Calculated properties

DFT (PBEsol) run on Pd3Cd3Sb2 (palladium cadmium antimonide) (No. 6) finished: shortest Sb–neighbor distance in the first coordination shell = 2.698 angstrom, longest Sb–X distance (X = first-shell neighbor) = 3.236 angstrom
DFT (LDA) run on Li3OCl (No. 221), ε_biax = +0.75% in the (111) plane finished: mean high-frequency relative permittivity = 3.244